First-principles data

Q: What does DFT (r2SCAN) give for Sc4Ga2O [I4/mmm]?
A: The per-atom electron population of the occupied O(2p) states is 4.9 and the occupied O 2p band centre relative to EF is -6.97 eV.

Q: What does DFT (r2SCAN) give for Pt3Sn2Sb [Cmcm]?
A: The per-atom electron population of the occupied Pt(5d) states is 9.0, the occupied Pt 5d band centre relative to EF is -3.94 eV, the per-atom electron population of the occupied Sn(5s) states is 1.5, the occupied Sn 5s band centre relative to EF is -7.85 eV, the per-atom electron population of the occupied Sn(5p) states is 2.5 and the occupied Sn 5p band centre relative to EF is -3.96 eV.

Q: What does DFT (r2SCAN) give for Mg2Ru7O18 [P-1]?
A: The per-atom electron population of the occupied Ru(4d) states is 5.8, the occupied Ru 4d band centre relative to EF is -4.22 eV, the per-atom electron population of the occupied O(2p) states is 4.8 and the occupied O 2p band centre relative to EF is -4.51 eV.

Q: What does DFT (r2SCAN) give for KEuVO4 [Cmcm]?
A: The per-atom electron population of the occupied V(3d) states is 3.0, the V 3d-band center vs. VBM (occupied states) is -6.29 eV, the per-atom electron population of the occupied O(2p) states is 4.8 and the O 2p-band center vs. VBM (occupied states) is -5.33 eV.

Q: What does DFT (r2SCAN) give for MgCu4Ge2 [R-3m]?
A: The per-atom electron population of the occupied Cu(3d) states is 9.8, the occupied Cu 3d band centre relative to EF is -3.34 eV, the per-atom electron population of the occupied Ge(4s) states is 1.7, the occupied Ge 4s band centre relative to EF is -8.84 eV, the per-atom electron population of the occupied Ge(4p) states is 3.7 and the occupied Ge 4p band centre relative to EF is -3.38 eV.

Q: What does r²SCAN+rVV10 give for C16H9ClO4 [P-1]?
A: The per-atom electron population of the occupied C(2p) states is 2.7, the C 2p-band center vs. VBM (occupied states) is -4.94 eV, the per-atom electron population of the occupied H(1s) states is 0.7, the H 1s-band center vs. VBM (occupied states) is -5.72 eV, the per-atom electron population of the occupied O(2p) states is 4.5 and the O 2p-band center vs. VBM (occupied states) is -4.19 eV.

Q: What does DFT (r2SCAN) give for Rb2K4AuO [P1]?
A: The per-atom electron population of the occupied O(2p) states is 5.4 and the occupied O 2p band centre relative to EF is -2.07 eV.

Q: What does DFT (r2SCAN) give for BaAu6Sn8 [R-3]?
A: The per-atom electron population of the occupied Ba(5p) states is 6.0, the occupied Ba 5p band centre relative to EF is -13.69 eV, the per-atom electron population of the occupied Au(5d) states is 9.6, the occupied Au 5d band centre relative to EF is -4.99 eV, the per-atom electron population of the occupied Sn(5s) states is 1.7 and the occupied Sn 5s band centre relative to EF is -6.93 eV.

Q: What does DFT (r2SCAN) give for TiMnIrSi [F-43m]?
A: The per-atom electron population of the occupied Si(3p) states is 3.0 and the Si 3p-band center vs. VBM (occupied states) is -4.95 eV.

Q: What does DFT (r2SCAN) give for Sc4SnAsSe2 [P2/m]?
A: The per-atom electron population of the occupied Sc(3d) states is 1.8, the occupied Sc 3d band centre relative to EF is -2.86 eV, the per-atom electron population of the occupied Sn(5s) states is 1.4, the occupied Sn 5s band centre relative to EF is -7.75 eV, the per-atom electron population of the occupied Sn(5p) states is 3.3 and the occupied Sn 5p band centre relative to EF is -2.08 eV.

Task: estimate the DFT (r2SCAN) result for Sc3FeGa3Sn2 [P-62m].
Answer: per-atom electron population of the occupied Sc(3d) states 1.9, occupied Sc 3d band centre relative to EF -1.78 eV, per-atom electron population of the occupied Fe(3d) states 6.9, occupied Fe 3d band centre relative to EF -1.46 eV, per-atom electron population of the occupied Ga(4s) states 1.1 and occupied Ga 4s band centre relative to EF -6.64 eV

Task: estimate the DFT (r2SCAN) result for LaSb3O9 [Cmcm].
Answer: per-atom electron population of the occupied Sb(5p) states 1.1, Sb 5p-band center vs. VBM (occupied states) -4.77 eV, per-atom electron population of the occupied O(2p) states 5.0 and O 2p-band center vs. VBM (occupied states) -2.43 eV

Task: estimate the DFT (r2SCAN) result for AgScGeS3 [Cmcm].
Answer: per-atom electron population of the occupied S(3p) states 4.7 and S 3p-band center vs. VBM (occupied states) -2.69 eV

Task: estimate the DFT (r2SCAN) result for Sr3In2Al2 [Immm].
Answer: per-atom electron population of the occupied In(5s) states 1.4, occupied In 5s band centre relative to EF -5.30 eV, per-atom electron population of the occupied In(5p) states 2.9, occupied In 5p band centre relative to EF -1.28 eV, per-atom electron population of the occupied Al(3p) states 2.6 and occupied Al 3p band centre relative to EF -1.89 eV

Q: What does r²SCAN+U give for LiNiInF6 [P4_2nm]?
A: The per-atom electron population of the occupied Ni(3d) states is 8.1, the Ni 3d-band center vs. VBM (occupied states) is -1.32 eV, the per-atom electron population of the occupied In(5s) states is 0.4, the In 5s-band center vs. VBM (occupied states) is -5.25 eV, the per-atom electron population of the occupied In(5p) states is 0.5 and the In 5p-band center vs. VBM (occupied states) is -3.68 eV.

Task: estimate the r²SCAN+rVV10 result for C6H18CoHgN4Sb2Se5 [P-1].
Answer: per-atom electron population of the occupied C(2p) states 2.8, C 2p-band center vs. VBM (occupied states) -6.55 eV, per-atom electron population of the occupied Se(4p) states 4.7 and Se 4p-band center vs. VBM (occupied states) -2.04 eV